formula; system; theory; remark; Bader charge on H [e]
an O vacancy holding one H in amorphous In-Ga-Zn oxide (In:Ga:Zn = 2:3:1); charge 0, with H bonded to Ga at 1.63 Å, Ga at 2.00 Å, and 2.41 Å from the nearest O; r2SCAN; a learned potential made the glass; -0.46